{"compound": "LaHfAs2", "space_group": "R-3m", "method": "PBEsol", "formation energy from the elements [eV atom⁻¹]": -1.29}
{"compound": "Ti2W2AlC3", "space_group": "P63mc", "method": "rMS-RPBEl", "remark": "doubtful: it includes the strain energy of another functional's geometry", "formation energy from the elements [eV atom⁻¹]": -0.49}